{"formula": "Rb2CaXeO6", "sg": "Fm-3m", "xc": "DFT (PBE)", "V/N [Å3/atom]": 15.5}
{"formula": "La2Cr2C3", "sg": "C2/m", "xc": "DFT (PBEsol)", "V/N [Å3/atom]": 14.7}
{"formula": "KPt2P", "sg": "P4/nmm", "xc": "DFT (r2SCAN)", "V/N [Å3/atom]": 22.9}
{"formula": "MgSnF6", "sg": "R-3", "xc": "DFT (PBE)", "V/N [Å3/atom]": 14.9}